First-principles data

the gas-phase reaction Mg(iBu)2 → Mg(iBu) + iBu was studied in r2SCAN-D4//PBE0-D3(BJ) (remark: not checked against measurements), where its bond dissociation enthalpy at 298 K equals 218.9 kJ/mol.
a freestanding (001)-oriented ZrO2 thin film 6 cation layers thick, cut from the ferroelectric orthorhombic Pca2_1 phase (polar axis c, 1×2 cell, with 2 × (OH⁻ added on the positive face and H⁺ added on the negative face), doped with 1 Ge for Zr per 53 Å² cell, dopants in the outermost cation layer at the polarization's positive face) was studied in r2SCAN+rVV10 (remark: not checked against measurements), where its solution energy (taking up rutile GeO2 and giving off monoclinic ZrO2) equals -0.378 eV per Ge.
a regular silicon-silicon bond close to the Si(001)/nitrided SiO2 interface (1.2 Å into the Si from interface 1, total charge 0, reaction: Si-Si + NH3 → Si-NH2 + H-Si) was studied in HISS (remark: one path at one site in one model; not checked against measurements), where its energy of the initial state relative to the neutral site alone and NH3 in the gas equals 0.14 eV, its energy of the transition state relative to the neutral site alone and NH3 in the gas equals 2.47 eV and its energy of the final state relative to the neutral site alone and NH3 in the gas equals 0.85 eV.
Ge-Sn bond oxidation in an aqueous medium with H2O2 as the oxidizing agent (GeSn represented by a GeH2(OH)-SnH3 cluster) (3 further explicit waters, etchant at 1 mol/L, one-step oxidation) was studied in ωB97M-V/C-PCM//B3LYP-D4 (remark: this method missed its lab check; the change with temperature is unreliable; B3LYP-D4 and ωB97M-V disagree, so the saddle may be misplaced; probably too high, as this functional overestimates saddles with a long O-O bond), where its log10 of the Eyring rate per bond in s⁻¹ (80 °C, 1 mol/L of etchant) equals -10.6.